Computed values

MoTc₂Ga (P4₂/mmc, No. 131), spin-orbit: if heavy by r2SCAN → Allen-Dynes logarithmic average frequency ωln (r2SCAN, any SOC correction included) 19.9 meV, intrinsic London penetration depth from r²SCAN, with any correction for spin-orbit coupling 42 nm, intrinsic coherence length ξ0 (r²SCAN, SOC-corrected where applicable) 249 nm, relative spread of the superconducting gap over the Fermi surface (r2SCAN, with any SOC correction) 69 %, product λ⟨ω²⟩ of EPC constant and mean square phonon frequency in r2SCAN, with any SOC correction 249 meV², clean-limit depairing current density 23 MA/cm²
Ge₁₅Si₃Se₂₈S₈ (Pmm2, No. 25) by HSEsol → theoretical energy band gap 1.09 eV
BiInS₂ (P6₃/mcm, No. 193) by PBEsol → net magnetization 0.00 μ_B/atom
Sr₃Ti₂Ge(BO₃)₆ (P1̄, No. 2) by HSE06, on the structure from r2SCAN, of the electrons alone, at long wavelengths → optical birefringence from the HSE06 hybrid functional 0.165, HSE06 refractive index 1.814
scandium monoselenide (ScSe) (P6̄m2, No. 187) by r2SCAN → calculated density 4.96 g/cc, cohesive energy 5.05 eV per atom, density of states at the Fermi energy 0.278 per eV per atom
Sr₂RuH₆ (Fm3̄m, No. 225) by r2SCAN+rVV10 → B0 54 GPa
GaAl₂Sb₃ (Cc, No. 9) by r2SCAN+rVV10 → largest eigenvalue of κ_lat (r2SCAN, phonon BTE, T = 300 K) 42.83 W m⁻¹ K⁻¹
PbLaBi3Nb2O11Te (P21), (001) surface by r2SCAN → γ_surf 0.46 J/m²
PaRhSn (P6̄2m, No. 189) by r2SCAN → current spin polarization (I_maj − I_min)/(I_maj + I_min) 2 %, smallest principal plasma frequency 1.39 eV, intraband plasma frequency maximised over crystal directions 2.99 eV, ρλ product 27.4 10⁻¹⁶ Ω m², (ρλ)_min (best transport axis) 13.2 10⁻¹⁶ Ω m², product of bulk resistivity and mean free path along the least favourable axis 59.3 10⁻¹⁶ Ω m²
SrLaGa₃O₇ (Cmm2, No. 35), wavelength: 193, thickness: 1200, diameter: 40, bias: 3, gap: HSE06, bands: semilocal by AMSET (on r2SCAN's bands) → electron mobility (μe) in the PD 42.5 cm2/V·s, hole drift mobility in the photodiode 2.7 cm2/V·s
indium oxide (In₂O₃) (C2/m, No. 12) by r2SCAN → calculated density 6.99 g/cc, ΔE vs. competing phases 87 meV/atom, cohesive energy 4.43 eV per atom [observed: In2O3 (Ia-3): density = 7.08 g/cm³ (298 K), cohesive energy = 4.46 eV per atom (heats of formation)]
MnF4 (I41md) by r2SCAN+U → calculated density 3.81 g/cc, ΔE vs. competing phases -103 meV/atom
TiAl9 (Cmmm) by r2SCAN → net magnetization 0.00 μ_B/atom
Ge₂VO₆ (P4₂/mnm, No. 136) by r2SCAN+U → calculated density 5.69 g/cc, ΔE vs. competing phases -5 meV/atom
Ca₃PbTe₄ (Pm3̄m, No. 221), (110) facet by r2SCAN+rVV10 → γ_surf 0.59 J/m²
anatase titanium dioxide by PBEsol, with HSE06's band energies → acoustic phonon contribution to electron resistivity (to the nearest 5%) 5 %, momentum relaxation time τm of electrons 63 fs, electron mobility along the highest-mobility axis (full matrix elements) 240 cm2/V·s, abs(S) at ne = 10¹⁸ cm⁻³ (same model) 430 μV/K, HSE06 electron DOS effective mass 0.87 m₀, relative contribution of acoustic modes to the resistivity of holes, to the nearest 5% 5 %
germanium selenide (GeSe) (Cmc2₁, No. 36) by HSE06 with spin-orbit coupling → Eg,dir − Eg (HSE06+SOC) 0.00 eV, SOC-induced band gap narrowing (HSE06) 0.09 eV
Hf₂ReB₂ (P4/mbm, No. 127), (301) facet by PBEsol → WF 4.01 eV
ScHf₇Os₈ (I4/mmm, No. 139) by r2SCAN → ΔHf -0.76 eV per atom
stannite Cu₂HgSiTe₄ by HSEsol → ΔHf -0.23 eV per atom
roquesite (copper indium sulfide) by r2SCAN → r2SCAN-calculated ε_inf 9.19 [observed: electronic permittivity = 6.3 (298 K, from refractive index squared)]
Sc₂CuN (P4/nmm, No. 129) by phonons alone in PBEsol, at 300 K → electron mean free path λ (300 K) 10.5 nm
ZnSnO2 (Pbca) by r2SCAN with independent particles and HSE06's gap, at long wavelengths → long-wavelength birefringence in the independent-particle approximation 0.034, static refractive index in the independent-particle approximation 2.14
magnesium polonide (MgPo) (R3̄m, No. 166) by r2SCAN → V/N 28.9 Å^3/atom
Y2Zr2N3 (C2/m) by r2SCAN → modulus of rigidity (G) 106 GPa, Young's modulus 260 GPa
Cd₂ZnBeS₄ (I4̄, No. 82) by r2SCAN+rVV10 → B0 75 GPa
CaMg₅Ta₂O₂N₆ (Imm2, No. 44) by r2SCAN → largest squared coupling factor of the longitudinal thickness mode 35.6 %, largest d33 over all crystal orientations 104.0 pC/N, maximum longitudinal piezoelectric stress coefficient 14.99 C m⁻², maximum effective transverse piezoelectric coefficient e31,f 10.51 C m⁻², highest longitudinal piezoelectric g constant 137.8 mV m/N, maximum piezoelectric energy-harvesting FOM (e31,f)²/(ε_0ε_r) 120.4 GPa
Y₂CS (P6₃/mmc, No. 194), (213̄0) facet by r2SCAN → γ_surf 1.38 J/m²
Y₃Au₃BiSb₃ (R3c, No. 161) by r2SCAN+rVV10 → ΔHf -0.90 eV per atom
Co₃Pt (I4/mmm, No. 139), u: 3.4, double counting: fixed, bands: r2scan, kelvin: 600 by r2SCAN+DMFT at 600 K with U = 3.4 eV and a fixed double counting, paramagnetic, with an assumed rate for phonons (remark: with mostly assumed scattering) → electrical resistivity ρ of the paramagnetic phase at 600 K from DMFT 19 micro-ohm cm
SmY₂Ta₃O₁₂ (C2/c, No. 15) by r2SCAN (remark: without LO-TO splitting) → ω_max(Γ) 833 cm-1
NaTi₂Br₃Cl₆ (P6₃/m, No. 176), spin-unpolarized by r2SCAN+U+rVV10 → calculated density 3.05 g/cc